First-principles data

Rb2AuI3Br2 (P-1) was studied in hybrid DFT (HSE06), where its theoretical bandgap energy equals 0.70 eV.